Calculated properties

Task: estimate the HSE06 result for hexagonal AsSn [No. 194].
Answer: calculated E_gap 0.15 eV

Q: What does r2SCAN give for orthorhombic O₄SiV [No. 63]?
A: The calculated E_gap is 1.29 eV.

Q: What does PBEsol give for hexagonal MnPd₇ [No. 187]?
A: The intrinsic (phonon-limited) resistivity along the easy transport direction at 300 K is 11.75 uOhm cm, the mean spin polarisation of the phonon-limited current is 60 %, the magnitude of the average transport spin polarization (electron–phonon scattering only) is 60 % and the max. current spin polarization P_max over all directions (e–ph scattering only) is 62 %.

Q: What does AMSET without the carriers' screening of phonons (r2SCAN's bands fitted to HSE06's, with spin-orbit coupling) give for KCu2VTe4 [Ama2] (temperature: 600, bands: hse06, carriers: holes, doping: 19)?
A: The AMSET hole drift mobility at T = 600 K is 9 cm² V⁻¹ s⁻¹, the μ_h (AMSET, 600 K, second-best axis) is 9 cm² V⁻¹ s⁻¹, the fraction of hole scattering due to polar phonons in the pure crystal at 600 K is 97 %, the inverse hole lifetime due to polar phonons in the impurity-free crystal at 600 K is 220.9 per ps, the hole mobility at p = 10¹⁹ cm⁻³ and 600 K (AMSET) is 8 cm² V⁻¹ s⁻¹ and the AMSET-predicted p-type electrical conductivity at a carrier density of 10¹⁹ cm⁻³ and T = 600 K is 14 S/cm.

Q: What does r2SCAN give for the (101̄0) surface of hexagonal Ge₂Ta [No. 180]?
A: The surface energy γ is 1.63 J m-2.

Task: estimate the r2SCAN+U result for perovskite CdO₃V [No. 62].
Answer: G 93 GPa and Young's modulus (Y) 242 GPa

Task: estimate the r2SCAN result for the (211) surface of NiCuAl2 [Fm-3m] (no spin).
Answer: surface energy γ 1.82 J m-2

Q: What does r2SCAN give for rhombohedral Ba₄MgNb₂O₁₂Ti [No. 166]?
A: The net spin moment is 0.00 μB per atom.

Task: estimate the HSE06 result for KNaAl2Bi2Sb6 [Pmn21].
Answer: calculated E_gap 0.62 eV

Q: What does r2SCAN give for orthorhombic HfO₄Sn [No. 18]?
A: The net spin moment is 0.00 μB per atom.

Task: estimate the r2SCAN result for cubic O₁₂Sr₄Ta₃Ti [No. 229].
Answer: minimum plasma energy over polarizations 4.33 eV, intermediate principal plasma energy normalized to the largest 1, daylight transmittance at a film thickness of 200 nm 32 %, Q_LSP (−ε′/ε″) at 555 nm 0.00, R at 555 nm 1 % and reflectivity difference ΔR between polarisations at λ = 555 nm 0 points

Task: estimate the r2SCAN+rVV10 result for orthorhombic Cu₂SiTe₃ [No. 62].
Answer: formation enthalpy -0.04 eV per atom